Simulation summary

We ran HSE06 on r2SCAN geometries on an In atom (bonded to 5 O; 3.78 Å from the defect) at an O vacancy holding one H (charge +1; as H on metal; the missing O was bonded to 2 In and 1 Ga; nearest metals Ga at 1.8 Å, In at 2.3 Å, In at 2.7 Å, Zn at 3.2 Å and In at 3.5 Å) in underdense amorphous InGaZnO₄ of density 4.75 g/cm³ (remark: such values missed their lab check, which had only other elements; a learned potential made the glass) and found that its quadrupole coupling C_Q of ¹¹⁵In is 203 MHz.